r2SCAN+D3(BJ)-ATM predicts that magnesium hafnium zirconium nitride (Mg3HfZr2N6) (space group C2/m, No. 12) (remark: doubtful) has an average electron effective mass of 0.37 mₑ. r2SCAN+rVV10+SOC gives Ag2 Cl6 Ge1 Sr1 (space group R3, No. 146) an average electron effective mass of 1.13 mₑ. r2SCAN meta-GGA gives Pb4 S3 Se1 (space group I4/mmm, No. 139) an average electron effective mass of 0.18 mₑ. rSCAN gives potassium hafnium hydride (K2HfH6) (space group P-62m, No. 189) an average electron effective mass of 1.46 mₑ. GGA-PBEsol gives Mg2CdZnTe4 (space group I-42m) an average electron effective mass of 0.12 mₑ. GGA-PBEsol gives Br1 Cl4 I1 Rb2 Se1 (space group I4mm, No. 107) an average electron effective mass of 0.40 mₑ. vdW-DF3-opt2 predicts that B2 N1 P1 (space group P-4m2, No. 115) has an average electron effective mass of 0.33 mₑ. r2SCAN+D3(BJ) gives cesium magnesium silver oxide (CsMgAgO2) (space group Cmme, No. 67) an average electron effective mass of 0.74 mₑ. HSE06 hybrid DFT predicts that Al4 As3 P1 (space group Pmm2, No. 25) has an average electron effective mass of 0.30 mₑ. r2SCAN meta-GGA gives As1 Ba2 Lu1 O6 (space group Fm-3m, No. 225) an average electron effective mass of 0.39 mₑ. GGA-PBEsol gives hafnium titanium tin carbide (Hf2TiSnC4) (space group P3m1, No. 156) an average electron effective mass of 0.53 mₑ. r2SCAN+D3(BJ)-ATM predicts that tantalum sulfide (Ta2S5) (space group C2/c, No. 15) has an average electron effective mass of 0.28 mₑ. r2SCAN meta-GGA predicts that sodium rhodium selenide (NaRhSe2) (space group R3m, No. 160) has an average electron effective mass of 0.29 mₑ. r2SCAN meta-GGA gives cesium scandium oxide (CsScO2) (space group P4/nmm, No. 129) an average electron effective mass of 1.06 mₑ. r2SCAN+D3(BJ) predicts that magnesium yttrium niobium oxide (Mg2YNbO6) (space group R3, No. 146) (remark: doubtful) has an average electron effective mass of 2.14 mₑ. SOGGA11 predicts that F6 Ge1 K1 Li1 (space group P312, No. 149) has an average electron effective mass of 0.75 mₑ. GGA-PBEsol predicts that Sc5In3N8 (space group Pmmm) has an average electron effective mass of 0.30 mₑ. HSE06 hybrid DFT predicts that Cd1 Mg1 Pb1 Te4 Zn1 (space group P2/m, No. 10) (remark: doubtful: the gap is so narrow that the bands may be inverted) has an average electron effective mass of 0.66 mₑ. GGA-PBEsol predicts that sodium strontium osmium oxide (Na2SrOsO6) (space group Fm-3m, No. 225) has an average electron effective mass of 0.72 mₑ. optB88-vdW gives As2 Cd1 P2 Sn1 Sr4 (space group Pm, No. 6) an average electron effective mass of 0.29 mₑ. r2SCAN meta-GGA predicts that Ag1 K1 Mg1 S1 Se1 (space group P-1, No. 2) has an average electron effective mass of 0.44 mₑ. N12 gives magnesium yttrium tin nitride (MgY2SnN4) (space group I-42m, No. 121) an average electron effective mass of 0.27 mₑ. r2SCAN meta-GGA gives MgCdZnS3 (space group Cm) an average electron effective mass of 0.22 mₑ. vdW-DF-cx predicts that As1 Cl5 Rb2 (space group I4mm, No. 107) (remark: doubtful) has an average electron effective mass of 1.35 mₑ.